When a neutral V_P center in AgPS3 [#12] (P-rich limit) is calculated with DFT-r2SCAN, the formation energy is 2.01 eV.